Calculated properties

compound, space group, system, method, calculated band gap [eV]
S2Se2SnZr, Pmn21, "two-dimensional structure, 2L", HISS, 0.83